Calculated properties

At the SevenNet-0 (machine-learned potential) level, a neutral Ti-on-Al antisite in Ti7Al6 (R-3m) (52-atom cell, Al-rich) shows a formation enthalpy of 1.2 eV.
At the DFT-PBEsol level, LaAuO3 (#11) shows a hole effective mass (harmonic mean over directions) of 1.790 m_0, a Hill-averaged shear modulus GH of 32.58 GPa, a VRH Young's modulus of 88.68 GPa, a VRH Poisson's ratio of 0.361 and a speed of sound (longitudinal, polycrystalline) of 4.261 km s⁻¹.
At the DFT-PBEsol level, Ta3Nb4(110) (#139) (9.3 Å thick film) shows an E_vac − EF of 4.7 eV.
At the r²SCAN+rVV10 level, Ga3AlB4N8 (#8) shows a computed largest gap near EF of 2.720 eV and a computed energy gap between occupied and unoccupied states of 2.720 eV.